[transition-state theory on optB88-vdW//r²SCAN+rVV10] clean Ru(0001), triisobutylaluminium adsorbed, lateral cell area: 1.57 nm² (remark: not checked against measurements): kB T² d ln k_des/dT for molecular desorption at 250 °C = 2.67 eV, log10 of the molecular desorption rate constant in s⁻¹ at 150 °C = -11.6, log10 of the molecular desorption rate constant in s⁻¹ at 250 °C = -5.5, log10 of the molecular desorption rate constant in s⁻¹ at 350 °C = -1.4, log10 of the molecular desorption rate constant in s⁻¹ at 450 °C = 1.6